Simulation summary

compound, case, method, remark, "Pd 3d5/2 core-level binding energy (CLBE, Fermi-level reference, aligned to one measured peak) [eV]", ΔBE(Pd 3d5/2) vs. the substrate peak [eV]
bare (111)-oriented palladium surface, "surface Pd atom (bonded to 9 Pd, and to Cl of the adsorbate; 0.1 Å above the adsorbate-free surface's top heavy atom) beside reacted SiHCl3 (split into Cl3Si (on Pd) and H (on Pd)), surface coverage 0.95 nm⁻²", PBEsol ΔSCF on r²SCAN+rVV10 geometries, "its lab check passed, but had no case like this; other products may be lower", 334.99, -0.10